Calculated properties

an As dangling bond (backed by one Al, one Ga and one In) near the interface of Al2O3 on As-terminated In0.5Ga0.5As(001), 1.1 Å into the In0.5Ga0.5As from interface 1, the upper As-terminated (001) face of In0.5Ga0.5As against Al2O3, total charge 0, reaction: As-H + H′2 → As-H′ + HH′; r2SCAN + harmonic transition-state theory (remark: one path at one site in one model; an end point may not be fully relaxed; more than one step, with one saddle converged; only H's modes are counted; no tunnelling; not checked against measurements); KIE (kH/kD) of the forward reaction at 125 °C: 4.2; KIE (kH/kD) of the forward reaction at 400 °C: 2.7
trivalent Si center back-bonded to two Si atoms and one O atom near the Si(001)/HfO2 interface, 0.6 Å into the Si from interface 2, the lower (001) face of Si against HfO2, total charge -1, reaction: Si-H → bare Si + H in a nearby bond; r2SCAN + harmonic transition-state theory (remark: one path at one site in one model; a carrier stays in the bands, so the reacting atoms have another charge; only H's modes are counted; no tunnelling; the same calculation in HSE06 missed its lab check); KIE (kH/kD) of the forward reaction at 125 °C: 1.8; KIE (kH/kD) of the forward reaction at 400 °C: 1.6; deuterium kinetic isotope effect (kH/kD) for the backward reaction at 125 °C: 1.7; deuterium kinetic isotope effect (kH/kD) for the backward reaction at 400 °C: 1.5